With PW6B95-D3(BJ)//ωB97X-D3(BJ) (ωB97X-V for some structures), we obtain for the gas-phase oxidative addition Ru(PhEt) + H2O → RuH(PhEt)(OH) (PhEt: ethylbenzene) (remark: the same calculation in ωB97M-V missed its lab check on transition metals' reaction enthalpies) a reaction enthalpy at 298 K of -151.2 kJ/mol.
Calculations on the gas-phase reaction Al(CH3CH(CH2)CH3)2Cl → Al(CH3CH(CH2)CH3)2 + Cl with rev-vdW-DF2//PBE0-D3(BJ) (remark: not checked against measurements) yield a reaction enthalpy at 298 K of 497.2 kJ/mol.
With CCSD(T)//PBE0-D3(BJ), we obtain for the gas-phase reaction SiBr3CH3 → SiBr3 + CH3 (remark: not checked against measurements) a reaction enthalpy at 298 K of 378.0 kJ/mol.
With CCSD(T)//PBE0-D3(BJ), we obtain for the gas-phase reaction SnH3Et → SnH4 + C2H4 (remark: not checked against measurements) a reaction enthalpy at 298 K of 102.6 kJ/mol.
Calculations on the gas-phase protolysis TaF5 + (CH3)2NNH2 → Ta(CH3N(CH3)NH)F4 + HF with PW6B95-D3(BJ)//ωB97X-D3(BJ) (remark: the same calculation in ωB97M-V missed its lab check on transition metals' reaction enthalpies) yield a reaction enthalpy at 298 K of 11.9 kJ/mol.
Calculations on the gas-phase reaction LaCp3 + H2O → LaCp2(OH) + CpH with CCSD(T)//PBE0-D3(BJ) (remark: not checked against measurements) yield a reaction enthalpy at 298 K of 56.0 kJ/mol.
Calculations on the gas-phase conversion of AlF3 to Al(SiH3)F2 via silylation by Si2H6 with release of SiH3F with ωB97M-V//ωB97X-D3(BJ) (remark: not checked against measurements) yield a reaction enthalpy at 298 K of 34.6 kJ/mol, a Gibbs energy of reaction at 100 °C and 1 bar of 27.2 kJ/mol, a Gibbs energy of reaction at 200 °C and 1 bar of 25.8 kJ/mol, a Gibbs energy of reaction at 300 °C and 1 bar of 24.5 kJ/mol and a Gibbs energy of reaction at 400 °C and 1 bar of 23.3 kJ/mol.
Calculations on the gas-phase reaction AuMe3(PMe3) + H2O → AuMe2(OH)(PMe3) + CH4 with ωB97M(2)//PBE0-D3(BJ) (remark: not checked against measurements) yield a reaction enthalpy at 298 K of -32.3 kJ/mol.
Calculations on the gas-phase reaction NiHF → Ni + HF with PBE0-D3(BJ) (remark: not checked against measurements; a ground state's spin is unsure) yield a reaction enthalpy at 298 K of 124.0 kJ/mol and a reaction entropy at 298 K and 1 bar of 94 J/(mol K).
Calculations on the gas-phase reaction CH3CH(CH3)NCHCH3 → CH3CHCH3 + CH3CHN with RPBE//PBE0-D3(BJ) (remark: not checked against measurements) yield a reaction enthalpy at 298 K of 259.8 kJ/mol.
With ωB97M(2)//PBE0-D3(BJ), we obtain for the gas-phase reaction Ti(iBu)(OMe)3 → TiH(OMe)3 + Me2C=CH2 (remark: not checked against measurements) a reaction enthalpy at 298 K of 106.4 kJ/mol.
Calculations on the gas-phase silylation Ti(N(CH3)2)4 + SiH4 → Ti(N(CH3)2)3(SiH3) + HN(CH3)2 with PW6B95-D3(BJ)//ωB97X-D3(BJ) (remark: not checked against measurements) yield a reaction enthalpy at 298 K of 72.4 kJ/mol.